Calculated properties

G0W0 from r²SCAN predicts that Ca2GeSiN4 (I-4) has a calculated band gap by G0W0 of 5.44 eV. G0W0 from r²SCAN gives O29 Re4 Ta4 V2 (R32) a calculated band gap by G0W0 of 2.20 eV.